Q: What does PBEsol on HSE06 bands + spin-orbit coupling give for rhombohedral InBPSb (R3m) (uniaxially strained by -0.5% along [0001]) (remark: doubtful)?
A: The hole mobility along the stress direction at 300 K is 382.9 cm² V⁻¹ s⁻¹.

Q: What does PBEsol on HSE06 bands + spin-orbit coupling give for TiSiC2 (P-4m2)?
A: The hole mobility along the stress direction at 300 K is 119.7 cm² V⁻¹ s⁻¹ and the mean transverse hole mobility μh (⊥ loading axis, T = 300 K) is 233.0 cm² V⁻¹ s⁻¹.